r²SCAN+rVV10 on rescaled r²SCAN geometries run on Ti2N (space group P42/mnm), O migration by the interstitial mechanism (remark: not checked against measurements) finished: activation energy for migration along [001] neglecting zero-point energy = 0.53 eV, energy barrier for [001] diffusion with zero-point vibrational energy from r2SCAN = 0.51 eV
PBEsol on rescaled r²SCAN geometries run on hexagonal Ru (space group #194), B_i diffusion (remark: the same calculation in r2SCAN missed its lab check on diffusivities) finished: activation energy for migration along [001] neglecting zero-point energy = 1.81 eV, energy barrier for [001] diffusion with zero-point vibrational energy from r2SCAN = 1.78 eV
PBEsol on rescaled r²SCAN geometries run on orthorhombic Mo2C (space group #60), H_i diffusion (remark: not checked against measurements) finished: activation energy for migration along [001] neglecting zero-point energy = 0.64 eV, energy barrier for [001] diffusion with zero-point vibrational energy from r2SCAN = 0.71 eV
RPBE on rescaled r²SCAN geometries run on tetragonal Al2Cu (space group #140), C_i diffusion (remark: not checked against measurements) finished: activation energy for migration along [001] neglecting zero-point energy = 0.78 eV, energy barrier for [001] diffusion with zero-point vibrational energy from r2SCAN = 0.75 eV
RPBE on rescaled r²SCAN geometries run on tetragonal WSi2 (space group #139), B_i diffusion (remark: not checked against measurements) finished: activation energy for migration along [001] neglecting zero-point energy = 1.62 eV, energy barrier for [001] diffusion with zero-point vibrational energy from r2SCAN = 1.59 eV